Simulation summary

With PBEsol, we obtain for a neutral Mg-on-Si antisite (site 2 of 3) in Mg3GeSi4N8 (C2) (32-atom cell) a theoretical ε(lowest unoccupied) − ε(highest occupied) of 0.698 eV.
With PBEsol, we obtain for tetragonal copper arsenide (Cu4As) (I4/m, no. 87) a near-Fermi-level density of states (DOS, window half-width ≈ 0.2 eV) of 0.296 states/eV per atom, a Voigt–Reuss–Hill shear modulus of 38.04 GPa, a polycrystalline Young's modulus (Hill) of 104.8 GPa, a C11 of 189.3 GPa, a C12 of 118.3 GPa and a C13 of 122.4 GPa.